Calculated properties

AlBGaP₃ (space group P3m1, trigonal) / MS1 / calculated smallest direct gap: 1.740 eV
C₅Si₄Ta (space group P3m1, trigonal) / PET-OMat-S (machine-learned potential) (remark: doubtful: the cell is unstable against strain in DFT) / shear modulus (Hill average): 126.3 GPa / Young's modulus (Hill average): 313.3 GPa / elastic constant C11: 417.6 GPa / elastic constant C12: 97.38 GPa / elastic constant C13: 78.63 GPa / elastic constant C33: 466.7 GPa
NbZr2C (space group Cmcm) / PET-OMat-S (machine-learned potential) (remark: without LO-TO splitting) / top optical phonon: 473 cm-1
Cu3InC (space group Pm-3m), on the lattice of Ni3InC / WC / density of states within about 0.2 eV of the Fermi level: 0.276 states/eV per atom
TiWZn₄ (space group P4/mmm, tetragonal) / hybrid DFT (HSE06) / density of states within about 0.2 eV of the Fermi level: 0.256 states/eV per atom / shear modulus (Hill average): 59.15 GPa / Young's modulus (Hill average): 153.4 GPa / elastic constant C11: 270.4 GPa / elastic constant C12: 49.60 GPa / elastic constant C13: 82.93 GPa
Cd₃S₃TeZn (space group P3m1, trigonal), (0001) in-plane biaxial strain of +3%, no out-of-plane cell relaxation / r2SCAN+D4 / energy relative to the unstrained cell: 16.60 meV/atom / mean in-plane stress, positive in tension: 3.225 GPa
pyrochlore scandium disilicate (space group Fd3̄m, cubic), (111) in-plane biaxial strain of -2% / r2SCAN+D3(BJ)-ATM (remark: without LO-TO splitting) / top optical phonon: 937 cm-1
InPdSc (space group Cmcm, orthorhombic) / DFT (PBEsol) / energy of formation: -0.73 eV/atom
CsK2As (space group Fm-3m) / HLE16 / calculated band gap: 1.69 eV
AuCHf₂ (space group R3m, rhombohedral) / DFT (PBEsol) / energy of formation: -0.72 eV/atom
NiCN2 (space group P-6m2), at 16 GPa / LDA+U / largest spin moment on one atom: 1.452 μB
AuCoCu (space group P3m1, trigonal), (112̄0) in-plane biaxial strain of +2% / MACE-MPA-0 (machine-learned potential) / energy relative to the unstrained cell: 7.453 meV/atom / mean in-plane stress, positive in tension: 4.187 GPa